Computed values

| formula | space group | system | theory | remark | result |
|---|---|---|---|---|---|
| CaLa2O2 | I4/mmm | (100) surface, 8.2 Å film | LDA | doubtful | density of states within about 0.2 eV of the Fermi level 0.815 states/eV per atom |
| monoclinic MnBSi | P2_1/m | - | PBEsol | - | shortest distance between two atoms 1.789 Å |
| cubic IrMoTaTi | F-43m | - | r2SCAN+SOC | - | volume 15.7 Å³/atom |
| CoCu3 | P-6m2 | (11-20) surface, 7.5 Å film | HSE06 | - | calculated band gap 0.00 eV |
| tetragonal Mg3BN3 | P4/mmm | In substitutional on B, 1 in every 8 substituted | PBEsol | - | substitution energy 4.85 eV |
| Zr4ZnN3 | P63/mmc | neutral Zr vacancy (6-fold site), 48-atom cell | r²SCAN | - | density of states within about 0.4 eV of the Fermi level 0.417 states/eV per atom |
| orthorhombic Ga2Zn2Ag7 | Imm2 | (010) surface, 11.7 Å thin film | PBEsol | - | calculated band gap 0.00 eV |
| orthorhombic In2S3 | Fddd | (010) surface, 5.4 Å thin film | r²SCAN | - | electron affinity 3.94 eV |